Simulation summary

Within DFT (LDA), the (001) facet of B27-titanium monoboride (11.3 Å slab) (remark: doubtful: it includes the strain energy of another functional's geometry) is found to have a surface energy of 3.55 J/m².
Within PET-OMat-S (machine-learned potential), the (100) facet of ordered Hf0.5Zr0.5O2 [P21] (5.0 Å slab) is found to have a surface energy of 1.47 J/m².
The (110) facet of cubic boron arsenide [F-43m] (6.7 Å slab) was studied in SevenNet-l3i5 (machine-learned potential), where its surface energy equals 1.06 J/m².
Within DFT-PBE, the (101) surface of AgO [P42/mmc] (11.1 Å film) (remark: doubtful: it includes the strain energy of another functional's geometry) is found to have a surface energy of 0.40 J/m².